Sn2 Zr3 in P4/mbm by DFT (r2SCAN) → interband ε2 at 3 eV 13, interband ε2 at 5 eV 9.6
C18H20Cl6N2O2Pt in P-1 by r²SCAN+rVV10 → electron effective mass along b 0.64 m0, electron effective mass at 12° from the a axis 6.2 m0
Ca11 Ga1 P9 in Iba2 by r²SCAN shifted to the HSE06 gap → theoretical absorption threshold measured from the band-gap energy 0.20 eV, optical absorption edge at 10 μm⁻¹ (direct transitions only) 2.54 eV, direct absorption coefficient at 589 nm 0.00 per μm, ideal solar cell efficiency η (thickness L = 0.5 μm, direct absorption) 13.8 %
Rb2SrCeBr8 in P2/m by r²SCAN+rVV10 → rubidium 4p occupation number per atom 6.0, DOS-weighted average of E − E_VBM over occupied Rb 4p states -9.24 eV, cerium 5d occupation number per atom 2.0, cerium 4f occupation number per atom 1.0, DOS-weighted average of E − E_VBM over occupied Ce 4f states -1.30 eV, bromine 4p occupation number per atom 5.5
As3 Ir4 La2 Sb1 in P-4m2 by DFT (r2SCAN) → unscreened Drude ħω_p 3.31 eV, lowest plasmon excitation energy 16.73 eV, opaque-surface solar absorptance α_sol 50 %, daylight transmittance of a 10 nm film 28 %, hyperbolic bandwidth 0.00 eV, mean imaginary dielectric constant ε₂ due to interband transitions at wavelengths of 800 to 2500 nm 23
Mn1 Sn1 Zr1 in P6_3/mmc by DFT (r2SCAN) → theoretical VBM–CBM gap 0.00 eV
Fe1 O4 Pd1 in I4_1md by r²SCAN+U → ρλ along the worst axis 86.9 ×10⁻¹⁶ Ω m², spin polarization of the current 60 %
Ca1 Mg1 Zn4 in F-43m by DFT (r2SCAN) → ⟨q_Bader⟩(Ca) 1.29 e, ⟨q_Bader⟩(Mg) 1.48 e, ⟨q_Bader⟩(Zn) -0.69 e